{"formula": "orthorhombic NO2Br", "sg": "Cmc2_1, orthorhombic", "xc": "r2SCAN+rVV10", "net magnetic moment μ [μB per atom]": 0.00}
{"formula": "Pb3WO6", "sg": "Cm", "xc": "r2SCAN+rVV10", "net magnetic moment μ [μB per atom]": 0.00}
{"formula": "trigonal PdCl2", "sg": "P-3, trigonal", "xc": "r2SCAN+rVV10", "net magnetic moment μ [μB per atom]": 0.00}
{"formula": "tetragonal Cs3VF6", "sg": "I4/m, tetragonal", "xc": "r2SCAN+rVV10", "net magnetic moment μ [μB per atom]": 0.20}
{"formula": "tetragonal Rb2UO4", "sg": "I4/mmm, tetragonal", "xc": "PBE", "net magnetic moment μ [μB per atom]": 0.00}
{"formula": "monoclinic SrCuCoF7", "sg": "C2/c, monoclinic", "xc": "HSE06", "net magnetic moment μ [μB per atom]": 0.00}
{"formula": "BaFeO2", "sg": "Fmm2", "xc": "r2SCAN+U", "net magnetic moment μ [μB per atom]": 0.00}
{"formula": "monoclinic CuMn2F6", "sg": "C2, monoclinic", "xc": "r2SCAN", "remark": "the magnetic order is undecided", "net magnetic moment μ [μB per atom]": 0.63}
{"formula": "tetragonal ThCuGa", "sg": "I4_1md, tetragonal", "xc": "PBEsol", "net magnetic moment μ [μB per atom]": 0.00}
{"formula": "hexagonal CsCoCl3", "sg": "P6_3/mmc, hexagonal", "xc": "PBE", "net magnetic moment μ [μB per atom]": 0.00}
{"formula": "ZrRhGa", "sg": "P-62m", "xc": "PBE", "net magnetic moment μ [μB per atom]": 0.00}
{"formula": "trigonal NiMnI", "sg": "P-3m1, trigonal", "xc": "r2SCAN+rVV10", "remark": "the magnetic order is undecided", "net magnetic moment μ [μB per atom]": 1.67}
{"formula": "hexagonal TaCo3B2", "sg": "P6/mmm, hexagonal", "xc": "PBE", "net magnetic moment μ [μB per atom]": 0.00}
{"formula": "cubic Eu3PbN", "sg": "Pm-3m, cubic", "xc": "r2SCAN+rVV10", "net magnetic moment μ [μB per atom]": 4.01}
{"formula": "orthorhombic RaNpO3", "sg": "Imma, orthorhombic", "xc": "PBE", "net magnetic moment μ [μB per atom]": 0.60}
{"formula": "monoclinic SnGeS2", "sg": "Cm, monoclinic", "xc": "r2SCAN+rVV10", "net magnetic moment μ [μB per atom]": 0.00}
{"formula": "monoclinic KCo2F6", "sg": "Cm, monoclinic", "xc": "r2SCAN+U", "net magnetic moment μ [μB per atom]": 0.11}
{"formula": "monoclinic Ta4RhB4", "sg": "C2/m, monoclinic", "xc": "PBE", "net magnetic moment μ [μB per atom]": 0.00}
{"formula": "triclinic Hg7Si16O32Cl14", "sg": "P-1, triclinic", "xc": "r2SCAN+rVV10", "net magnetic moment μ [μB per atom]": 0.00}
{"formula": "YMgGa", "sg": "P4/nmm", "xc": "PBE", "net magnetic moment μ [μB per atom]": 0.00}
{"formula": "orthorhombic BiI3", "sg": "Pnma, orthorhombic", "xc": "r2SCAN+D4", "net magnetic moment μ [μB per atom]": 0.00}
{"formula": "cubic TiMo", "sg": "Fd-3m, cubic", "xc": "r2SCAN", "net magnetic moment μ [μB per atom]": 0.51}
{"formula": "monoclinic MgS2O6", "sg": "P2_1/c, monoclinic", "xc": "r2SCAN", "net magnetic moment μ [μB per atom]": 0.00}
{"formula": "hexagonal SrPa2O6", "sg": "P6_3/mmc, hexagonal", "xc": "r2SCAN", "net magnetic moment μ [μB per atom]": 0.00}
{"formula": "hexagonal Na3P", "sg": "P6_3/mmc, hexagonal", "xc": "LAK", "net magnetic moment μ [μB per atom]": 0.00}
{"formula": "monoclinic TcO2", "xc": "r2SCAN+rVV10", "net magnetic moment μ [μB per atom]": 0.00}
{"formula": "trigonal CuNCl", "sg": "P3m1, trigonal", "xc": "r2SCAN+D3", "net magnetic moment μ [μB per atom]": 0.00}
{"formula": "BaPtIn4", "sg": "Cmcm", "xc": "r2SCAN", "net magnetic moment μ [μB per atom]": 0.00}
{"formula": "tetragonal BaLaNiO4", "sg": "I4mm, tetragonal", "xc": "r2SCAN", "remark": "the magnetic order is undecided", "net magnetic moment μ [μB per atom]": 0.00}
{"formula": "Cs2WSe4", "sg": "Pnma", "xc": "r2SCAN+rVV10", "net magnetic moment μ [μB per atom]": 0.00}
{"formula": "triclinic CoRuF8", "sg": "P-1, triclinic", "xc": "r2SCAN", "remark": "the magnetic order is undecided", "net magnetic moment μ [μB per atom]": 0.00}
{"formula": "Na11O4N", "sg": "I4/m", "xc": "r2SCAN", "net magnetic moment μ [μB per atom]": 0.00}